Calculated properties

At the LDA+SOC level, cubic zinc telluride (+1.5% uniaxial strain along [111]) shows a theoretical energy band gap of 0.91 eV. Experimentally, unstrained ZnTe (F-43m) has a band gap of 2.3 eV (bulk).
At the HSE06 level, ordered Ga<sub>0.25</sub>Al<sub>0.75</sub>As<sub>0.75</sub>Sb<sub>0.25</sub> [#156] shows a theoretical energy band gap of 0.89 eV.
According to HISS, C<sub>2</sub>SiTa<sub>2</sub>Zr [#107] has a theoretical energy band gap of 0.00 eV.
According to HISS, As<sub>4</sub>HgSSc<sub>4</sub> [#160] has a theoretical energy band gap of 2.55 eV.
At the WC level, OSb<sub>2</sub>Sr<sub>4</sub> [#107] (+2% uniaxial strain along [001], other dimensions held) shows a theoretical energy band gap of 0.95 eV.
According to HSE06, ordered In<sub>0.25</sub>Ga<sub>0.75</sub>S [#6] has a theoretical energy band gap of 2.67 eV.
According to HISS, Al<sub>3</sub>AsGa<sub>4</sub>N<sub>5</sub>P [#8] has a theoretical energy band gap of 0.00 eV.
At the HSE06 level, ordered GeS<sub>0.5</sub>Se<sub>0.5</sub>Te [#6] (remark: doubtful) shows a theoretical energy band gap of 0.47 eV.
According to PBEsol, As<sub>2</sub>In<sub>3</sub>N [#156] (+3% uniaxial strain along [0001]) has a theoretical energy band gap of 0.00 eV.
According to r2SCAN, KNaZnTe2 [I-4m2] has a theoretical energy band gap of 1.52 eV.
According to HSE06, Ti3TaIr2 [Cmmm] has a theoretical energy band gap of 0.00 eV.
According to GW (G0W0 from r²SCAN), GeSi5 [Imm2] has a theoretical energy band gap of 1.19 eV.